When interstitial H near the interface of amorphous Al2O3 on amorphous SiO2 (0.3 Å into the amorphous SiO2 from interface 2, bonded to 1 O at charge +1, bonded to 1 Al at charge -1) is calculated with HISS (remark: one site in one model; its depth differs with its charge; the same calculation in HSE06 missed its lab check), the (+1/-1) charge transition level above the VBM of amorphous Al2O3 is 4.57 eV.